First-principles data

crystal, case, method, remark, "base-10 logarithm of the per-site net rate in s⁻¹ at 150 °C, assuming no competing reactions", "base-10 logarithm of the per-site net rate in s⁻¹ at 250 °C, assuming no competing reactions", "base-10 logarithm of the per-site net rate in s⁻¹ at 350 °C, assuming no competing reactions"
OH-terminated amorphous SiO₂ (4.1 OH nm⁻²), "reaction Mo(CO)6 → Mo(CO)5* + CO at a full inhibitor layer of HCOOH (bound by HCOOH + OH* → CHO2* + H2O; 4.1 per nm²), less one molecule per cell,, 1.45 nm² cell, gas at 10 Pa", transition-state theory on rev-vdW-DF2//r²SCAN+rVV10, not checked against measurements; one patch of a glass that a learned potential made; the slab has a lower form; with estimated vibrations, -14.1, -11.3, -9.4